DFT results

At the r2SCAN meta-GGA level, Ge1 Ta2 [I4/mcm] shows an average formation energy E_f for a vacancy set of 1.83 eV.

According to r2SCAN meta-GGA, Bi2 Ca1 La2 [P4/mbm] has an average formation energy E_f for a vacancy set of 1.67 eV.